gas-phase reaction CoCp(CO)2 + SiH(NH2)3 → CoH(CO)2 + Si(NH2)3(cyclo[CHCHCHCHCH]), second reactant: a molecular model of a hydride on nitride; surface modeled: silicon nitride by ωB97M-V//ωB97X-D3(BJ) (remark: not checked against measurements; the saddle lies below the separated products; another of the model's groups binds in the highest saddle, which may lie too low) => activation enthalpy at 298 K (from separated reactants, triplet path) 115.0 kJ/mol